DFT results

Formula  Space group  Case  Functional  Centre-to-centre vertical distance between the film's highest and lowest atoms other than hydrogen [angstrom]  Shortest distance between non-H atoms [angstrom]
zinc-blende SiGe  F-43m  (110) surface, 9.9 Å film, hydrogen-capped  DFT-PBE  7.850  2.405